Computed values

## Ga₅Pt₂Sc₅ (space group C2/m)
r2SCAN meta-GGA results
real part of the dielectric function at 633 nm: 1.8
imaginary relative permittivity (2nk) at 633 nm: 20

## Ga₄La₃Ge₄ (space group Immm)
r2SCAN meta-GGA results
real part of the dielectric function at 633 nm: -6.7
imaginary relative permittivity (2nk) at 633 nm: 20

## Ru₃Hf₃GeSi₂ (space group P-62m)
r2SCAN meta-GGA results
real part of the dielectric function at 633 nm: 12
imaginary relative permittivity (2nk) at 633 nm: 21

## Cu₃IrSc₄ (space group P4/mmm)
r2SCAN meta-GGA results
real part of the dielectric function at 633 nm: -1.7
imaginary relative permittivity (2nk) at 633 nm: 9.2

## Al₂CuIr₂VTi₂ (space group P-4m2)
r2SCAN meta-GGA results
real part of the dielectric function at 633 nm: 15
imaginary relative permittivity (2nk) at 633 nm: 21

## Sn₄Pt₄Sc₃ (space group Immm)
r2SCAN meta-GGA results
real part of the dielectric function at 633 nm: 5.6
imaginary relative permittivity (2nk) at 633 nm: 20

## Pt₄CuSe₈ (space group F-43m)
r2SCAN meta-GGA results
real part of the dielectric function at 633 nm: 11
imaginary relative permittivity (2nk) at 633 nm: 13

## CdPdEu (space group Pnma)
r2SCAN meta-GGA results
real part of the dielectric function at 633 nm: -5.2
imaginary relative permittivity (2nk) at 633 nm: 14

## BaYB₂O₆ (space group R-3)
r2SCAN meta-GGA results
real part of the dielectric function at 633 nm: 1.5
imaginary relative permittivity (2nk) at 633 nm: 0.58

## MgY₂La₂ (space group C2/m)
r2SCAN meta-GGA results
real part of the dielectric function at 633 nm: -9.5
imaginary relative permittivity (2nk) at 633 nm: 19

## AlRuY (space group Pbcm)
r2SCAN meta-GGA results
real part of the dielectric function at 633 nm: -0.90
imaginary relative permittivity (2nk) at 633 nm: 20

## Cu₄La₅As₄O₄Cl₂ (space group I4/mmm)
r2SCAN meta-GGA results
real part of the dielectric function at 633 nm: 16
imaginary relative permittivity (2nk) at 633 nm: 16

## TaSc₃N₄ (space group Cmmm)
r2SCAN meta-GGA results
real part of the dielectric function at 633 nm: -4.5
imaginary relative permittivity (2nk) at 633 nm: 2.0

## Nb₄TaB₆ (space group Cmmm)
r2SCAN meta-GGA results
real part of the dielectric function at 633 nm: 0.05
imaginary relative permittivity (2nk) at 633 nm: 19

## La₂NCl (space group R-3m)
r2SCAN meta-GGA results
real part of the dielectric function at 633 nm: -5.2
imaginary relative permittivity (2nk) at 633 nm: 5.2

## ThMoB4 (space group Cmmm)
r2SCAN meta-GGA results
real part of the dielectric function at 633 nm: 8.4
imaginary relative permittivity (2nk) at 633 nm: 16